{"compound": "Cd2Zn2S3Se", "space_group": "Cmm2", "method": "r2SCAN+D3(BJ)", "remark": "doubtful: it includes the strain energy of another functional's geometry", "enthalpy of formation [eV per atom]": -0.9}
{"compound": "MnCo5Pd2", "space_group": "I4/mmm", "method": "MACE-MPA-0 (machine-learned potential)", "enthalpy of formation [eV per atom]": 0.1}
{"compound": "orthorhombic BaCuSe3Y", "space_group": "Cmcm", "method": "r2SCAN", "enthalpy of formation [eV per atom]": -1.9}
{"compound": "tetragonal HgSSe4Zn4", "space_group": "I-4m2", "method": "LDA", "remark": "doubtful: it includes the strain energy of another functional's geometry", "enthalpy of formation [eV per atom]": -0.6}